DFT results

Q: What does transition-state theory on rev-vdW-DF2//r2SCAN+rVV10 give for the reaction GaMe3 → C3H8Ga* + H* (by C-H scission; GaMe3 = trimethylgallium) at a full inhibitor layer of (dimethylamino)trimethylsilane (bound by SiMe3(NMe2) → SiC5H14N* + ½ H2; 2.0 per nm²) on bare Mo(110) (1.54 nm² cell, gas at 10 Pa) (remark: not checked against measurements; from a constrained structure, not a true saddle; other bonds change too; the inhibitors move aside, over an unknown barrier; the top may be a constrained point on the way into the layer; with estimated vibrations)?
A: The log10 of the rate constant of the reaction from the adsorbed state in s⁻¹ (250 °C) is 4.6.

Task: estimate the r2SCAN+rVV10 result for GaEt3 adsorbed on fluorinated α-Al2O3(0001), with 15.3 bridging F per nm² (non-dissociative adsorption, θ = 0.73 nm⁻²).
Answer: shortest nonbonded distance from adsorbate Ga to surface F 3.34 Å

Task: estimate the PBE0-D3(BJ)//ωB97X-D3(BJ) result for gaseous SeH (name: selenium monohydride) (remark: this method's mean absolute error is over its lab check's limit).
Answer: adiabatic electron affinity 2.09 eV

Q: What does r2SCAN+rVV10 give for a surface O atom (bonded to 3 Zr, and to Mo of the adsorbate; 0.9 Å below the adsorbate-free surface's top heavy atom) beside intact adsorbed MoO2Cl2 on bare monoclinic ZrO2(-111) (coverage 0.75 per nm²) (remark: at best metastable, as a reacted form is lower)?
A: The shortest bond length O-Zr is 2.13 Å, the longest bond length O-Zr is 2.24 Å and the bond length O-Mo (to the adsorbate) is 2.41 Å.

Q: What does rev-vdW-DF2 give for an ordered monolayer of the sulfonic acid C18H38O3S (R-SO3H → RSO3* + ½ H2, R = octadecyl) on bare Cu(111) (remark: not checked against measurements; a small difference, which magnifies errors)?
A: The reaction energy per added molecule (on going from 3.64 to 4.55 per nm², negative if favourable) is -2.9 eV and the reaction energy per added molecule (on going from 4.55 to 5.21 per nm², negative if favourable) is -1.8 eV.

Q: What does harmonic transition-state theory on optB88-vdW//rev-vdW-DF2 give for the reaction TiCp(NH)* → TiCpN* + H* on N/Ti-terminated TiN(100) (remark: the same calculation in rev-vdW-DF2 missed its lab check on barriers; the barrier may be too low, as DFT didn't follow the whole path)?
A: The log10 of the forward rate constant in s⁻¹ (200 °C) is 2.3, the log10 of the forward rate constant in s⁻¹ (300 °C) is 4.1, the log10 of the forward rate constant in s⁻¹ (400 °C) is 5.4 and the log10 of the backward rate constant in s⁻¹ (300 °C, per site at unit coverages) is 11.4.

Q: What does LC-ωPBE-D3(BJ)/SMD//B3LYP-D4 give for the aqueous cleavage of the Ga-O bond of Ga(OH)2(H2O)-OIn(OH)2(H2O) (a cluster model of an oxide of In, Ga, Zn or Sn, such as IGZO or ITO) by F⁻ (3 additional explicit water molecules, 1 M etchant, pathway in which the metal first binds the incoming group) (remark: this method missed its lab check; the change with temperature is unreliable; the metal has fewer neighbors than in many solids, so may react far more easily than its film; the metal may hold too few waters; ωB97M-V's barriers on metals are below measured ones; forms with a further bridge, which can be much lower, were left out)?
A: The log10 of the Eyring rate per bond in s⁻¹ (80 °C, 1 mol/L of etchant) is 8.3.

Task: estimate the ωB97M-V//r2SCAN+rVV10 result for a trimethylgallium molecule adsorbed on the bare (10-10) surface of GaN (non-dissociative adsorption, θ = 1.01 nm⁻²) (remark: not checked against measurements; at best metastable, as a reacted form is lower in r2SCAN+rVV10).
Answer: adsorption energy (negative if bound) -1.75 eV

Task: estimate the HSE06 on r2SCAN+rVV10 geometries result for wurtzite GaN with a pair of Sc atoms on Ga sites at the 180° domain wall on (21-30) (IDB* inversion domain boundary, kinks every 2½ unit cells, wall step by motion of these kinks, defect charge 0, positions (0.333, 0.667, 0) and (-0.667, -0.333, 0) in units of the nonpolar parent's lattice vectors, 1 defect per 87 Å² of wall) (remark: not checked against measurements).
Answer: highest overall climb for the wall to pass the defect (easier direction) 1.242 eV, highest overall climb for the wall to pass the defect (harder direction) 1.242 eV and barrier for the same area of wall without the defect 1.137 eV

Task: estimate the r2SCAN result for an interstitial O2 molecule in amorphous In-Ga-Zn oxide (In:Ga:Zn = 2:1:1) (at a site beside a void where it rests at charge 0 as a triplet O2 molecule, with O bonded to no metal, and O bonded to no metal) (remark: a learned potential made the glass; not checked against measurements, and a related check on crystals missed; one site in one model).
Answer: transition level below conduction band (0/-1) 0.16 eV

Q: What does harmonic transition-state theory on rev-vdW-DF2 give for the reaction CHCHCC* → CHCHC* + C* on Al-terminated Al3Ti(110) (remark: this method missed its lab check on barriers)?
A: The log10 of the forward rate constant in s⁻¹ (200 °C) is -0.9, the log10 of the forward rate constant in s⁻¹ (300 °C) is 1.5, the log10 of the forward rate constant in s⁻¹ (400 °C) is 3.1 and the log10 of the backward rate constant in s⁻¹ (300 °C, per site at unit coverages) is 5.8.

Task: estimate the PBEsol on rescaled r2SCAN geometries result for a C(i) center in NiAl in Pm-3m (most stable site, C taken from diamond) (remark: not checked against measurements).
Answer: solution energy (without zero-point energy) 3.01 eV

Task: estimate the LDA result for wurtzite AlN with Ca on 4.17% of the cation sites and Hf on 4.17% of the cation sites (stress-free, one quasi-random Al44Ca2Hf2N48 cell, uniform polarization reversal through the layered hexagonal structure) (remark: the same calculation in r2SCAN+rVV10 missed its lab check; real films switch at far lower fields).
Answer: intrinsic coercive field from the path's steepest slope (forward) 23.3 MV/cm and intrinsic coercive field from the path's steepest slope (backward) 23.0 MV/cm

Task: estimate the HSE06 result for In-Ga-Zn-O in the amorphous phase, cation composition In:Ga:Zn = 5:1:3 (remark: a learned potential made the glass; not checked against measurements).
Answer: mean electron effective mass 0.233 m_e

Q: What does r2SCAN give for an H atom (neighbours Zn at 1.67 Å (which has 3 O), Zn at 1.73 Å (3 O); nearest O at 2.47 and 2.55 Å) at interstitial H (charge -1; as H on metal; nearest metals Zn at 1.7 Å, Zn at 1.7 Å, Zn at 2.6 Å, Zn at 2.8 Å and Zn at 3.3 Å) in amorphous InGaZnO4 (remark: such values missed their lab check, which had only other elements; a learned potential made the glass; usually not the lowest form at this charge; includes a lasting rearrangement of the glass)?
A: The quadrupole coupling C_Q of ²H is 0.070 MHz and the field-gradient asymmetry η is 0.16.

Q: What does PBEsol + Landauer transport give for P segregated at the fcc Rh Σ5 (310)[001] symmetric tilt GB (solute in interstitial positions, 4.38 per nm² of boundary area) (remark: the same calculation in r2SCAN missed its lab check on pure metals' clean boundaries; the solute changed the boundary's structure; may not be converged)?
A: The specific resistance added to the clean boundary's is 0.012 fΩ m², the specific resistance is 0.555 fΩ m², the mean electron reflection probability is 56.6 % and the Landauer conductance per area is 1.019 ×10¹⁵ S/m².

Q: What does RPBE//rev-vdW-DF2 give for SiF(CH3)3 adsorbed on W(110) (remark: the same calculation in rev-vdW-DF2 missed its lab check)?
A: The adsorption energy (negative if bound) is 0.20 eV and the formation energy (against CH4(g), SiH4(g), HF(g) and H2(g)) is -0.06 eV.

Q: What does HSE06-D3(BJ)//r2SCAN+rVV10 give for the reaction Hf(NMe2)4 → Hf(NMe2)3* + NMe2* (Hf(NMe2)4 = tetrakis(dimethylamido)hafnium) at a full inhibitor layer of acetic acid (bound by AcOH + OH* → C2H3O2* + H2O; 4.1 per nm²), less one molecule per cell, on a-MoO3 with 4.1 OH/nm² (Mo native oxide model) (supercell area of 1.46 nm²) (remark: not checked against measurements; from a constrained structure, not a true saddle; its electronic state is in doubt; one patch of a glass that a learned potential made; the reference layer relaxed to a lower form)?
A: The activation barrier (from the adsorbed state) is 0.49 eV.

Q: What does r2SCAN-D4//PBE0-D3(BJ) give for the gas-phase reaction Ti(NMe2)4(SMe2) → Ti(NMe2)4 + Me2S (remark: not checked against measurements; a ligand is only loosely held)?
A: The bond dissociation enthalpy at 298 K is 16.2 kJ/mol.

Task: estimate the LDA result for anatase SnO2 (stress-free) (remark: the same calculation in r2SCAN+rVV10 missed its lab check).
Answer: energy relative to the rutile phase 270.1 meV per formula unit

Task: estimate the ωB97M-V/SMD//B3LYP-D4 with 12 explicit outer waters result for the reaction [Co(H2O)6]²⁺ + NO2⁻ ⇌ [Co(NO2)(H2O)4]⁺ + 2 H2O in aqueous solution (ligand, in any protonation state: nitrite) (remark: this method missed its lab check; the method's mean absolute error on like measurements is 1.8 log units).
Answer: log10 of the binding constant at 25 °C 1.7 and standard Gibbs energy of reaction at 25 °C -9.5 kJ/mol

Q: What does LAK on r2SCAN geometries give for an O atom (bonded to 1 In, 1 Ga and 1 Zn at 1.86 to 2.07 Å) in amorphous mixed oxide of indium, gallium and zinc in the atomic proportions 1:3:2 (no defects, quench #3) (remark: such values missed their lab check; a learned potential made the glass)?
A: The quadrupole coupling C_Q of ¹⁷O is 5.58 MHz.

Q: What does ωB97M-V//ωB97X-D3(BJ) give for gaseous Mo(MeCp)(CO)2 (name: dicarbonyl(methylcyclopentadienyl)molybdenum) (remark: a ground state's spin is unsure)?
A: The adiabatic ionization energy is 6.68 eV.

Task: estimate the ωB97M-V/SMD//B3LYP-D4 result for the aqueous cleavage of the Si-Si bond of SiH(OH)-SiH2 in the ring SiH(OH)(SiH2)4 (a cluster model of amorphous silicon) by HF (3 further explicit waters, etchant at 1 mol/L, associative path) (remark: this method missed its lab check).
Answer: electronic energy of the product complex relative to the separated reactants -147.8 kJ/mol